Computed values

| crystal | space group | theory | result |
|---|---|---|---|
| SrLa2AlO | P4/mmm | r2SCAN+rVV10 | ωp 3.04 eV; r.m.s. Fermi speed 4.74 ×10⁵ m/s; product of resistivity and mean free path 25.9 ×10⁻¹⁶ Ω m²; smallest intraband plasma frequency 2.56 eV; max. plasma freq. 3.25 eV; product of bulk resistivity and mean free path (ρ0λ) along the optimal axis 22.8 ×10⁻¹⁶ Ω m² |
| cubic Al₄HfY | F4̄3m | r2SCAN | ωp 3.10 eV; r.m.s. Fermi speed 5.10 ×10⁵ m/s; product of resistivity and mean free path 26.3 ×10⁻¹⁶ Ω m² |